First-principles data

crystal	system	functional	r(Bi–O_carboxyl) [angstrom]	Bi–N coordination bond length for the ligand's amine group [angstrom]	bismuth–hydroxide bond length [angstrom]	shortest bismuth–water bond length [angstrom]	longest Bi–water bond distance [angstrom]
aqueous [Bi(C<sub>2</sub>H<sub>4</sub>NO<sub>2</sub>)(OH)(H<sub>2</sub>O)<sub>3</sub>]⁺ ion	pentagonal pyramidal, singlet, ligand bound by 1 amine N and 1 carboxyl O; ligand, in any protonation state: glycinate	B3LYP-D4/C-PCM with no outer waters	2.323	2.431	2.123	2.595	2.725